DFT results

OFR2 predicts that Cu2HfSSe2 [C2/m] has an energy of formation of -0.86 eV per atom. GFN1-xTB (tight binding) predicts that WSSe [Pm] (+1.5% uniaxial strain along [001]) (remark: doubtful: it relaxed to a cell whose proportions differ from the given one's by over 8%) has a volume of 18.1 Å³ per atom.